DFT results

| Compound | Case | Theory | Result |
|---|---|---|---|
| the first intermediate in the aqueous cleavage of the Si-N bond of Si(OSiH3)2(NH2)-NHSiH3 (a cluster model of silicon oxynitride) by HF2⁻ | 3 further explicit waters, etchant at 1 mol/L, associative path; at this point: adduct | B3LYP-D4/C-PCM | length of the Si–N bond to the leaving group 1.729 Å; interatomic distance between Si and F in the new bond 1.742 Å; ∠(new bond, bond to LG) 90 ° |
| the second transition state in the aqueous cleavage of the Si-N bond of Si(OSiH3)2(OH)-NHSiH3 (a cluster model of silicon oxynitride) by H3PO4 | 3 further explicit waters, etchant at 1 mol/L, associative path; at this point: Si-N breaks | B3LYP-D4/C-PCM | length of the Si–N bond to the leaving group 2.464 Å; modulus of the imaginary frequency ωi 129 cm^-1 |
| fourth transition state in the aqueous cleavage of the Si-N bond of Si(NH2)F2-N(SiH3)2 (a cluster model of silicon nitride) by F⁻ | 3 further explicit waters, etchant at 1 mol/L, associative path; at this point: Si-N breaks and H transfer | B3LYP-D4/C-PCM | length of the Si–N bond to the leaving group 2.097 Å; modulus of the imaginary frequency ωi 1025 cm^-1 |
| seventh transition state in the aqueous cleavage of the Si-N bond of Si(NH2)2F-NHSiH3 (a cluster model of silicon nitride) by water (helped by H2SO4) | 3 further explicit waters, etchant at 1 mol/L, its parts already together, associative path; at this point: Si-O forms | B3LYP-D4/C-PCM | length of the Si–N bond to the leaving group 1.895 Å; modulus of the imaginary frequency ωi 87 cm^-1; silicon–oxygen separation along the forming bond 3.030 Å; angle between the forming bond and the leaving-group bond 82 ° |
| intermediate of the gas-phase reaction Ru(cyclo[CHCHCHCHN])(EtCp) + Si(NH2)4 → Ru(EtCp)(NH2) + Si(NH2)3(cyclo[NCHCHCHCH]) | singlet, whose only reacting bonds are the old Si-N and the new Ru-N; second reactant: a molecular model of an amino group; surface modeled: silicon nitride | ωB97X-D3(BJ) | Si-N bond distance (bond that forms during the reaction) 3.42 Å; Si-N MBO (bond formed on reaction) 0.00 |
| second transition state for cleavage of the Si-N bond in the silicon nitride cluster model Si(NH2)3-NHSiH3 by aqueous H2PO4⁻ | 3 further explicit waters, etchant at 1 mol/L, associative path; at this point: H transfer | B3LYP-D4/C-PCM | length of the Si–N bond to the leaving group 1.897 Å; modulus of the imaginary frequency ωi 909 cm^-1 |
| second transition state in the aqueous cleavage of the Si-N bond of Si(NH2)2F-NHSiH3 (a cluster model of silicon nitride) by F⁻ | 2 further explicit waters, etchant at 1 mol/L, associative path; at this point: 2 H transfers | B3LYP-D4/C-PCM | length of the Si–N bond to the leaving group 1.749 Å; modulus of the imaginary frequency ωi 830 cm^-1 |
| first transition state in the aqueous cleavage of the Si-N bond of Si(OSiH3)(NH2)2-NHSiH3 (a cluster model of silicon oxynitride) by acid hydrolysis with H3O⁺ | 3 further explicit waters, etchant at 1 mol/L, associative path; at this point: Si-O forms | B3LYP-D4/C-PCM | length of the Si–N bond to the leaving group 1.704 Å; modulus of the imaginary frequency ωi 125 cm^-1; silicon–oxygen separation along the forming bond 2.380 Å; angle between the forming bond and the leaving-group bond 81 ° |